{"compound": "Cu3Ta4O12", "space_group": "R3c", "system": "(11-20) surface", "method": "r²SCAN", "surface energy σ [J m⁻²]": 1.19}
{"compound": "Ag2BiBrF4", "space_group": "C2/m", "system": "(112) surface", "method": "r²SCAN", "surface energy σ [J m⁻²]": 0.36}
{"compound": "Sc2Ti3Ge4(010) slab", "space_group": "Pnma", "method": "r²SCAN", "surface energy σ [J m⁻²]": 1.48}
{"compound": "Mg9W12(OH)2S24Br16", "space_group": "C2", "system": "(001) surface", "method": "r²SCAN", "surface energy σ [J m⁻²]": 0.02}
{"compound": "Zn2Ga2O5", "space_group": "R3m", "system": "(10-11) surface", "method": "r²SCAN", "surface energy σ [J m⁻²]": 1.24}
{"compound": "Y2Ni2Sn(001) slab", "space_group": "Immm", "system": "without spin polarization", "method": "r²SCAN", "surface energy σ [J m⁻²]": 1.25}
{"compound": "YZr2(11-22) slab", "space_group": "P6/mmm", "method": "r²SCAN", "surface energy σ [J m⁻²]": 1.56}
{"compound": "TaVAuC(0001) slab", "space_group": "P-3m1", "method": "r²SCAN", "surface energy σ [J m⁻²]": 1.15}